DFT results

crystal; symmetry; system; theory; result
CaAgCoAs2; I-4m2; ε_biax = -1% in the (001) plane; optB88-vdW; calculated band gap 0.00 eV
wurtzite GaN; P63mc; +1.5% biaxial strain in the (0001) plane, other dimensions held; Tersoff (force field); "energy relative to the unstrained cell 7.778 meV/atom; mean in-plane stress, positive in tension 7.048 GPa"
GaAl4As5; Cm; -; DFT-PBEsol; mean distance from the As site to its 4 nearest neighbours 2.459 Å
InTaCl8; P2; ε_biax = +1.5% in the (010) plane; PBE+D3(BJ); calculated band gap 2.62 eV
Pb3GeSn2; Imm2; ε_biax = +3% in the (010) plane; DFT (r2SCAN); "lattice constant a 4.827 Å; lattice constant b 13.76 Å; lattice constant c 6.834 Å; density 6.818 g/cm³; mean distance to the nearest neighbour 2.844 Å; shortest distance from Sn to its first shell of neighbours 2.951 Å"
WNiSi; Amm2; applied [010]–[100] shear of +4.5%; CHGNet 0.3.0 (machine-learned potential); "energy relative to the unstrained cell 2.326 meV/atom; shear stress 1.496 GPa"
Lu4AlNbO10; Cc; -; MACE-MPA-0 (machine-learned potential); volume 14.2 Å³/atom
PtIrGeSi; Pm; on the lattice of PtNiGeSi; DFT (r2SCAN); density of states within about 0.2 eV of the Fermi level 0.148 states/eV per atom
ZrS2; Fm-3m; -; DFT-PBEsol; volume 19.7 Å³/atom
Hf4SnO10; C2/m; -; MACE-MPA-0 (machine-learned potential); bulk modulus 247 GPa
Ba2PbZr3O9; P4/mmm; pressurized to 5 GPa; DFT-PBEsol; volume 14.1 Å³/atom
Sb3GaP4; Cm; on the lattice of In3GaP4; DFT-PBEsol; "mean distance to the nearest neighbour 2.412 Å; mean distance from the Sb site to its 4 nearest neighbours 2.750 Å"